Calculations on a surface Co atom (bonded to 9 Co, and to 2 C and O of the adsorbate; 0.1 Å above the adsorbate-free surface's top heavy atom) beside intact adsorbed acetylacetone (enol) on pristine Co(0001) (coverage 1.19 per nm²) with r²SCAN on r²SCAN+rVV10 geometries yield a ground-state QTAIM charge of Co of 0.14 e, a final-state partial charge on Co from Bader analysis, including the charge of the core hole of 0.02 e, an on-site spin magnetic moment μ_s of Co (ground state, no core hole) of 1.59 μ_B and a μ_spin(Co) with the core hole of 0.28 μ_B. Calculations on a surface Co atom (bonded to 6 Si, and to C and Al of the adsorbate; level with the adsorbate-free surface's top heavy atom) beside intact adsorbed AlEt3 on bare CoSi₂(111) slab whose topmost trilayer is Si–Co–Si (coverage 0.91 per nm²) with r²SCAN on r²SCAN+rVV10 geometries (remark: at best metastable, as a reacted form is lower) yield a ground-state QTAIM charge of Co of -0.67 e and a final-state partial charge on Co from Bader analysis, including the charge of the core hole of -0.46 e.